compound; space group; system; theory; result
PbO4H4; #9; -; r²SCAN+rVV10; cell volume per atom 9.0 A^3/atom
Tl3MnFeSe4; P1; transition: Néel; PBE+U linear response, mean field; Néel temperature in the mean-field approximation (linear response) 1033 K
GaTlPtBa5; #69; -; DFT (PBE); net magnetization 0.00 μB per atom
ZrMnBr6; #163; -; r²SCAN+U+rVV10; heat of formation -1.47 eV per atom